When Y2Co5P2 in P4/mmm, no. 123 is calculated with PBEsol+DMFT, the largest long-lived d-shell local moment in the paramagnetic state is 0.488 Bohr magnetons, the maximum equal-time d-shell moment is 1.470 Bohr magnetons and the quasiparticle mass enhancement is 1.601.
We ran PBEsol+DMFT on Sc3TiSn2N2 in P3m1, no. 156 (-0.8% isotropic strain within the (0001) plane) and found that its largest long-lived d-shell local moment in the paramagnetic state is 0.150 Bohr magnetons, its maximum equal-time d-shell moment is 1.574 Bohr magnetons and its quasiparticle mass enhancement is 1.092.